[transition-state theory on optB88-vdW//r2SCAN+rVV10 (no better than guessing on published processes)] clean Cu(111) vs. amorphous SiO2 with 4.1 OH/nm², initial uptake of tetrakis(ethylmethylamido)hafnium after the inhibitor butanethiol (100 Pa; a full layer wherever it stays), p_precursor = 10 Pa (remark: r2SCAN+rVV10 missed its lab check on sticking probabilities; first steps on ideal surfaces, not a film's selectivity; one patch of a glass that a learned potential made; the limits are for a further step that takes 1 s or no time; the slab has a lower form; this approach missed its lab check on selectivity; uptake on Cu(111) is rough; uptake on SiO2 may be too high): lower limit of log10 of the uptake-rate ratio Cu(111)/SiO2 at 150 °C = -34.5, lower limit of log10 of the uptake-rate ratio Cu(111)/SiO2 at 250 °C = -29.5, upper end of the range of log10(rate on Cu(111) / rate on SiO2) for uptake at 150 °C = -20.9, upper end of the range of log10(rate on Cu(111) / rate on SiO2) for uptake at 250 °C = -18.4